First-principles data

MgO, Ti_Mg–B_Mg, charge +1, spin 1, about C1 symmetry, nucleus: Ti with 6 O at 2.08 to 2.25 Å, part of the defect and with the most spin by hybrid DFT (HSE06) (remark: transition-metal guests' couplings missed their lab check; the orbital term is left out, and may be large) -> axial ⁴⁷Ti hyperfine coupling b (A∥ = a + 2b) -7.51 MHz
HfSiO4 in I41/amd, Ti on Hf's site, charge -2, spin 1, about Cs symmetry, nucleus: Ti with 8 O at 2.12 to 2.71 Å, part of the defect and with the most spin by DD-PBE0 on HSE06 geometries (remark: transition-metal guests' couplings missed their lab check; the orbital term is left out, and may be large) -> axial ⁴⁷Ti hyperfine coupling b (A∥ = a + 2b) -4.75 MHz
antiferrodistortive SrTiO3, Mo_Ti center, charge 0, spin 1, about C4h symmetry, nucleus: Ti with 6 O at 1.88 to 1.99 Å, 3.9 Å from the atom with the most spin, mean of 2 alike by r2SCAN on HSE06 geometries (remark: hardly checked against measurements for such a metal; some of the distortion may be the host's own; the orbital term is left out, and may be large; in a test radical the isotropic part was over 25% off the all-electron value) -> axial ⁴⁷Ti hyperfine coupling b (A∥ = a + 2b) -0.38 MHz
wurtzite AlN in P63mc, Ga on Al's site next to Ti on Al's site, charge 0, spin 1/2, about C1 symmetry, nucleus: Ti with 4 N at 1.96 to 2.05 Å, part of the defect and with the most spin by hybrid DFT (HSE06) (remark: transition-metal guests' couplings missed their lab check; the orbital term is left out, and may be large) -> axial ⁴⁷Ti hyperfine coupling b (A∥ = a + 2b) 14.8 MHz
4H-SiC in P63mc, S on C's site next to Ti on Si's site, 4H polytype, charge 0, spin 1, on the quasi-cubic site of C and the quasi-cubic site of Si, about C3v symmetry, nucleus: Ti with 4 C at 2.05 to 2.50 Å and 1 S at 2.31 Å, part of the defect and with the most spin by DD-PBE0 on HSE06 geometries (remark: transition-metal guests' couplings missed their lab check; the orbital term is left out, and may be large) -> axial ⁴⁷Ti hyperfine coupling b (A∥ = a + 2b) -4.36 MHz